1. InSbTe3, 2D form, biaxial in-plane strain ε = -1.5%: DFT-PBE (remark: doubtful) electron affinity 4.47 eV
2. Mn2AsPS6, 2D form, biaxial in-plane strain ε = +6%: DFT (r2SCAN) (remark: doubtful) electron affinity 5.98 eV
3. Pb3CaI8, 2D form: DFT-PBE electron affinity 3.73 eV
4. Ga5InTe5Se, 2D form, biaxial in-plane strain ε = +1.5%: DFT-PBEsol (remark: doubtful) electron affinity 3.95 eV
5. SnCaO2, 2D form: DFT (LDA) electron affinity 2.21 eV
6. Pb4S2SeTe, 2D form: DFT-PBEsol (remark: doubtful) electron affinity 3.14 eV
7. GeBiSbTe4, 2D form: HSE06@PBE (remark: doubtful) electron affinity 4.71 eV
8. InBiSnTe4, 2D form, biaxial in-plane strain ε = +0.75%: HSE06@PBE (remark: doubtful) electron affinity 4.46 eV
9. Si3C5, sheet, -0.8% biaxial strain in its plane: DFT (LDA) (remark: doubtful) electron affinity 4.52 eV
10. Hf2TeSeS2, sheet, +0.5% biaxial strain in its plane: rSCAN electron affinity 4.96 eV
11. InS, sheet: DFT-PBE electron affinity 4.86 eV
12. SnTiS4, 2D form: PBE+SOC electron affinity 6.33 eV